DFT results

With SevenNet-0 (machine-learned potential), we obtain for Ca2Ni6SnC (R-3m, no. 166) (ε_biax = +1.2% in the (0001) plane) an average volume per atom of 15.8 Å³/atom.